DFT results

HfSSe (P-3m1, no. 164) by hybrid DFT (HSE06) → calculated smallest direct gap 1.724 eV